DFT results

Calculations on YTiCu₂ (space group P4/mmm, tetragonal) with PET-OMat-S (machine-learned potential) yield an average volume per atom of 18 Å³/atom.
With WC, we obtain for CaCO3 (space group Imm2) an E_form of -2.3 eV/atom. Experimentally, CaCO3 (marble (calcite), R-3c) has a formation enthalpy of -1207 kJ/mol (298 K).
Calculations on CaAl₂SiSn (space group P3m1, trigonal) with DFT (PBEsol) yield a (ρλ)_ab of 28.90 10⁻¹⁶ Ω m², a c-axis resistivity scaling figure of merit (ρ_0λ) of 83.11 10⁻¹⁶ Ω m², a Voigt-Reuss-Hill Poisson ratio ν_VRH of 0.305, an aggregate compressional wave velocity V_P of 5.025 km s⁻¹, a transverse sound velocity v_t of the polycrystalline aggregate of 2.663 km s⁻¹ and a θ_D from the mean sound velocity of 311.6 K.
With HSE06 hybrid DFT, we obtain for Ti₃W₃Al₂C₄ (space group P3̄m1, trigonal) a calculated energy gap of 0.0 eV.
Calculations on CsGaAsH (space group P3m1, trigonal) with evGW0@r2SCAN yield a calculated lowest direct bandgap of 1.995 eV.
With r2SCAN+D3(BJ), we obtain for TaWS₃Te (space group P3m1, trigonal) (uniaxial [11̄00] strain of +2%) an electronic DOS in a window of about ±0.2 eV centered on the Fermi energy of 0.428 states/eV per atom, an E_strain of 4.756 meV per atom and a uniaxial normal stress (compression negative) of 3.666 GPa.
With EAM (force field), we obtain for W₅Pt (space group Cmmm, orthorhombic) (remark: doubtful: it relaxed to a cell whose proportions differ from the given one's by over 8%) a Voigt–Reuss–Hill shear modulus of 126.9 GPa, a modulus of elasticity (Hill average) of 329.7 GPa, a Voigt-Reuss-Hill Poisson ratio ν_VRH of 0.299, an aggregate compressional wave velocity V_P of 4.803 km s⁻¹, a transverse sound velocity v_t of the polycrystalline aggregate of 2.572 km s⁻¹ and a θ_D from the mean sound velocity of 338.9 K.
With DFT (PBEsol), we obtain for MnRu4Ga3 (space group R-3m) (on the lattice of MnCo4Ga3) an electronic DOS in a window of about ±0.2 eV centered on the Fermi energy of 0.578 states/eV per atom, a spin polarization near E_F of 16.57 % and a maximum spin magnetic moment on a single atom of 2.233 μ_B.
With PBEsol+D3(BJ), we obtain for MgZnSSe (space group Cc, monoclinic) (remark: doubtful: it includes the strain energy of another functional's geometry) an E_form of -1.0 eV/atom.
With HSE06 hybrid DFT, we obtain for LaS₂ (space group C2/m, monoclinic) a calculated energy gap of 2.8 eV.
With rev-vdW-DF2, we obtain for RuRh₂Pd (space group P4/mmm, tetragonal) an E_form of 0.0 eV/atom.
Calculations on IrCo₂Ga₃ (space group P4/mmm, tetragonal) with SevenNet-l3i5 (machine-learned potential) yield an average volume per atom of 13 Å³/atom.
With DFT (PBEsol), we obtain for WGeSi (space group I4mm, tetragonal) an electrical resistivity at 300 K of 16 micro-ohm cm.
Calculations on W₃Ir₅ (space group Amm2, orthorhombic) with HSE06 hybrid DFT yield a θ_D from the mean sound velocity of 444.8 K.
Calculations on TiRuAl₂ (space group F4̄3m, cubic) (under an applied pressure of 4 GPa) with MS2 yield an average volume per atom of 14 Å³/atom.
With SevenNet-0 (machine-learned potential), we obtain for RhCu₂Ga (space group P4/mmm, tetragonal) (uniaxial [110] strain of +3%) (remark: without LO-TO splitting) a highest phonon wavenumber at q = 0 (without LO–TO splitting) of 222 cm⁻¹.
Calculations on ReAg₈ (space group I4/mmm, tetragonal) with r2SCAN meta-GGA yield a lowest zone-centre optic mode frequency (negative when imaginary) of 87.04 cm⁻¹.
Calculations on RaSnO₃ (space group Pm3̄m, cubic) with DFT (PBEsol) yield a Voigt–Reuss–Hill shear modulus of 94.28 GPa, a modulus of elasticity (Hill average) of 232.7 GPa, a C11 of 263.5 GPa, a C12 of 86.75 GPa and a C44 of 98.46 GPa.
With MS0, we obtain for Zr₂Sn (space group I4/mcm, tetragonal) an E_form of -0.6 eV/atom.
Calculations on MgBe2As2 (space group P-3m1) with GW (G0W0@r2SCAN) yield a calculated lowest direct bandgap of 3.361 eV.
With BEEF-vdW, we obtain for NbRh (space group P4/mmm) (+1.6% biaxial strain in the (100) plane, other dimensions held) a lowest zone-centre optic mode frequency (negative when imaginary) of 137.3 cm⁻¹.
With SCAN+rVV10, we obtain for CaPtH2 (space group R-3m) an E_form of -0.7 eV/atom.
With DFT (PBEsol), we obtain for W₄TiN₅ (space group P6̄m2, hexagonal) an electrical resistivity at 300 K of 63 micro-ohm cm.
Calculations on TiZnIn₂ (space group P4/mmm, tetragonal) with WC (remark: doubtful: differences from other cells or methods may come from unequal k-meshes, smearings or other settings) yield a Voigt–Reuss–Hill shear modulus of 58.23 GPa, a modulus of elasticity (Hill average) of 145.8 GPa, a C11 of 173.7 GPa, a C12 of 62.23 GPa, a C13 of 61.15 GPa and a C33 of 166.1 GPa.
Calculations on TaVWRu (space group P4mm, tetragonal) (uniaxial [110] strain of -4.5%) with HSE06 hybrid DFT yield a lowest zone-centre optic mode frequency (negative when imaginary) of 91.60 cm⁻¹.
With r2SCAN+SOC, we obtain for Pb₇S₅Se₂ (space group R3̄m, rhombohedral) an E_form of -0.6 eV/atom.
With r2SCAN meta-GGA, we obtain for Cs₂KInBr₄ (space group P2/m, monoclinic) (under an applied pressure of 3 GPa) a ⟨ε_∞⟩ of 3.276 and an orientationally averaged refractive index in the long-wavelength limit of 1.810.
Calculations on CsRb₂KS₂ (space group P4̄m2, tetragonal) with r2SCAN meta-GGA yield a CBM effective mass of 0.36 m_e.
Calculations on InAlSe2 (space group C2/m) (on the lattice of InAlS2) with r2SCAN meta-GGA yield an avg. NN distance r_NN of 2.460 angstrom and an average Se-site bond length (2 nearest neighbors) of 2.342 angstrom.
Calculations on NiAs-type MgTe ((0001) plane strained biaxially by +1.5%) with r2SCAN+D3(BJ)-ATM yield a static dielectric constant of 18. In experiments on unstrained MgTe (β, wurtzite, P63mc), the static permittivity is 6.1.
Calculations on ThSe₂Cl₂ (space group C2/m, monoclinic) ((001) plane strained biaxially by +3%) with r2SCAN+D3(BJ) (remark: without LO-TO splitting) yield a highest phonon wavenumber at q = 0 (without LO–TO splitting) of 293 cm⁻¹.
Calculations on Ti₃Si₄C₇ (space group R3m, rhombohedral) ((101̄0) plane strained biaxially by -2%) with HSE06 hybrid DFT yield a calculated energy gap of 1.5 eV.